| crystal | symmetry | case | theory | computed band gap [eV] | measured |
|---|---|---|---|---|---|
| Cu1 F1 S2 | C2221, No. 20 | - | PBEsol | 0.00 | - |
| S1 Se7 Sn3 Zr1 | Cm, No. 8 | - | HSE06 | 0.59 | - |
| ordered Ge0.2Si0.8C | P3m1, No. 156 | - | LDA | 1.64 | - |
| NaGaCl3Br | Cc | - | DD-RSH-CAM | 7.22 | - |
| ordered Sr0.25Ca0.75Cu | P3m1, No. 156 | - | HISS | 0.00 | - |
| Al5 As4 In2 Sb3 | R3m, No. 160 | - | HSE06 | 0.31 | - |
| C2H6Br5SeTa | Cmc21, No. 36 | +1.6% (100) biaxial strain, out-of-plane dimension fixed | HSE06+D3(BJ) | 2.95 | - |
| Ag2 Ca1 Si2 | I4/mmm, No. 139 | +2.4% biaxial strain parallel to (100) | r2SCAN+rVV10 | 0.00 | - |
| Al7 Mo6 | R-3m, No. 166 | uniaxial strain ∥ [0001]: +2%, transverse dimensions constant | PBEsol | 0.00 | - |
| Cd7 Hg1 S7 Se1 | R3m, No. 160 | under uniaxial strain of +1% in the [0001] direction | HSE06 | 1.08 | - |
| Al1 As7 Ga2 In4 | C2, No. 5 | - | HSE12s | 1.03 | - |
| Mg6Te5Se | C2/m | - | TPSSh | 1.26 | - |
| Cu3Ni | P63/mmc | - | r2SCAN | 0.00 | Cu0.75Ni0.25 (alloy, Fm-3m): band gap = 0 eV (metallic, no gap) |
| Sn3Ge2Si | P3m1 | +0.75% biaxial strain in the (0001) plane | PBEsol | 0.00 | - |
| In2 Ir1 Sr1 | Cmcm, No. 63 | - | optB88-vdW | 0.00 | - |
| Cu3Pb | I4/mmm | - | MS-B86bl | 0.00 | - |